Simulation summary

Crystal; Symmetry; System; Method; Remark; Result; experiment
Li4SSe; R-3m; N substituting for S, 1 in 4; GGA-PBEsol; -; "net μ_spin per cell 0.941 μB; max. atomic spin moment ms 0.513 μB"; -
MgCdZnO3; Cm; neutral missing O atom (next to 2 Cd, 1 Mg and 1 Zn), 36-atom cell; r²SCAN; -; "theoretical largest energy gap near the Fermi level 1.789 eV; theoretical HOMO-LUMO gap 1.789 eV"; -
ordered Na0.5Li0.5Ta0.5Nb0.5O3; C2; -; B3LYP; -; theoretical band-gap energy 5.69 eV; -
WSiC2; P3m1; neutral W-on-Si antisite (site 1 of 2), 32-atom cell; r²SCAN; -; "average nearest-neighbor outward relaxation at the defect site 0.099 angstrom; largest atomic shift in the host crystal 0.257 angstrom"; -
SnPtS2Se2; P2/m; 2D slab, 3 layers; DFT-LDA; -; directional harmonic mean hole mass ⟨1/mh*⟩⁻¹ 0.513 m_0; -
ordered Sn0.25Ge0.125Si0.625; Cm; -; HSE06@PBE; doubtful: the step to a band edge, which was taken from another method's bands, may not hold here; theoretical HOMO-LUMO gap 0.000 eV; -
Al4Ga2Se5S; -; 2D slab; GGA-PBEsol; -; ionization energy 5.96 eV; -
In3GaSe3S; P3m1; neutral S vacancy, 32-atom cell, from the pure elements; DFT-LDA; doubtful: it includes the strain energy of another functional's geometry; defect formation energy 2.74 eV; -
SrFe2As2; I4/mmm; neutral missing Sr atom, 25-atom cell, from the pure elements; r²SCAN; doubtful: it includes the strain energy of another functional's geometry; defect formation energy 1.90 eV; -
cubic Laves phase TaCo2; -; Zr substituting for Ta, 1 in 8; DFT-LDA; -; "density of states N(E) averaged over approximately EF ± 0.4 eV 1.452 states/eV per atom; max. atomic spin moment ms 0.004 μB"; -
Li2CuO2; C2/m; Au substituting for Cu, 1 in 5; WC; doubtful; density of states N(E) averaged over approximately EF ± 0.4 eV 0.376 states/eV per atom; -
CdI2-type GeI2; P-3m1; -; rev-vdW-DF2; -; "unit-cell edge length a 4.244 angstrom; unit-cell parameter c 6.902 angstrom; density 5.036 g cm⁻³; mean nearest-neighbour distance 3.018 angstrom; average layer-to-layer distance 6.902 angstrom"; a = 4.245 Å (CdI2 type)